Simulation summary

Compound; Symmetry; System; Method; Remark; Result
Hf7ZrO16; P1; positive charge carriers (holes); HSE06 with spin–orbit coupling; -; "Seebeck coefficient (1e+18 cm⁻³ doping, 900 K) 809 uV/K; Seebeck coefficient (1e+19 cm⁻³ doping, 900 K) 610 uV/K; Seebeck coefficient (1e+20 cm⁻³ doping, 900 K) 413 uV/K; Seebeck coefficient (1e+21 cm⁻³ doping, 900 K) 221 uV/K"
In3AlSb4; P-43m; -; r²SCAN; -; "Fröhlich α for holes 0.14; electron Fröhlich coupling constant 0.044"
Ge3Te2Se; C2/m; -; r²SCAN with spin–orbit coupling; The undoped crystal's own electrons and holes change the coefficient by 10 μV/K or more up to 10¹⁸ per cm³ at 300 K, up to 10¹⁹ at 600 K and up to 10²⁰ at 900 K, and the second set's often at heavier doping and lower temperature too. Those values hang on the gap, and on giving electrons and holes the same relaxation time. r2SCAN usually makes a gap too narrow. HSE06 gives these bands a gap of 0.31 eV; "ni at 300 K 2.8e+17 cm^-3; ni at 600 K 4.1e+18 cm^-3; ni at 900 K 2.1e+19 cm^-3"
Pt3Sb; I4/mmm; -; r²SCAN; -; "percent a-axis strain at 1% volumetric strain 0.23; Δc/c (%) per 1% ΔV/V 0.55"
BaCaAg4; P6/mmm; -; r²SCAN; -; "(1/ρ)(dρ/dT) at 300 K 0.34 % per K; ρ(77 K) 3.1 μΩ-cm; ρ_wire (8 nm, 300 K, best of three axes) 24 μΩ-cm; current-weighted electron mean free path at 300 K 16 nm; τ_Drude (300 K) 20 fs; Wiedemann–Franz estimate of κe at T = 300 K 53 W/m-K"
TiNiGe; Pnma; -; r²SCAN; -; "phonon free energy at 50 K 39 meV/atom; phonon free energy at 100 K 37 meV/atom; phonon free energy at 200 K 24 meV/atom; phonon free energy at 298 K 1 meV/atom; phonon free energy at 600 K -112 meV/atom; phonon free energy at 1000 K -321 meV/atom"
CmTeCl; P4/nmm; T/K = 600; r²SCAN+rVV10; -; "phonon frequency below which 50% of the heat is carried 58 cm^-1; phonon frequency below which 90% of the heat is carried 202 cm^-1"
YSiTe3; P-31m; -; r²SCAN+rVV10; -; "energy above the convex hull 7 meV/atom; atomisation energy per atom 4.24 eV/atom; calculated density 5.00 g/cm³; spin-orbit-corrected formation energy per atom -0.896 eV/atom"
BaIn2O4; P2_1/m; -; r²SCAN; -; "most intense Raman peak 510 cm^-1; percentage share of the strongest Raman line in the spectrum's area 23; scattering efficiency of the most intense Raman band 85 ×10⁻⁹ per cm per sr; combined scattering efficiency of all Raman-active modes 380 ×10⁻⁹ per cm per sr; average electronic dielectric constant 3.92"
SrAgSbS3; P2_1/m; -; r²SCAN; "has imaginary modes; without LO-TO splitting"; highest-frequency Γ mode without LO–TO splitting 277 cm^-1
Ag2CdSnS4; Pmn21; -; r²SCAN+rVV10 and r²SCAN; signs depend on the cell's orientation; "piezo coefficient d15 -18.8 pC/N; piezo coefficient d24 -21.4 pC/N; piezo coefficient d31 -3.6 pC/N; piezo coefficient d32 -9.1 pC/N; piezo coefficient d33 11.6 pC/N"
ErBi2O4Br; P4/mmm; holes; r²SCAN with spin–orbit coupling; -; maximum power factor divided by relaxation time at 300 K with a Seebeck coefficient magnitude of at least 100 μV/K 13 ×10¹⁰ W/(m K² s)